Computed values

Crystal  Space group  Method  Result
orthorhombic RbY7Te20  Cmcm, orthorhombic  r2SCAN+rVV10  cell volume per atom 32 Å³ per atom
rhombohedral LiTaB3  R-3m, rhombohedral  r²SCAN  weighted surface energy of the Wulff shape 0.84 J m-2; Wulff area ratio A_{hkl}/A_total for the dominant form 68 %; Wulff shape flatness 5.4; particle elongation (Gibbs–Wulff construction) 1; sphericity Ψ of the equilibrium particle shape 0.61; E_f of a 5 nm nanoparticle -0.460 eV atom⁻¹